First-principles data

| Crystal | Symmetry | System | Functional | Remark | Result |
|---|---|---|---|---|---|
| Si2N2O | Cmc2_1 | Be_i migration, path: the lowest for long-range travel along one line, charge +2 | DFT-PBEsol | a rival form or path lies close; not checked against measurements | volume of migration, defined as +∂E_m/∂p -21.2 Å³; dE_m/dε for in-plane biaxial strain, (001) plane (ε > 0 in tension) 266 meV/%; change in migration barrier per unit tensile strain, uniaxial stress along [100] 0 meV/% |
| Dy2O3 | Ia-3 | interstitial titanium | G0W0@r²SCAN + r²SCAN relaxation energies | a lower state may be missing; less sure for a partly filled d or f shell; an unsure finite-size correction; the host's gap may be too narrow; not converged with the cell's size; not checked against measurements | (4+/3+) transition level above the valence band 2.68 eV |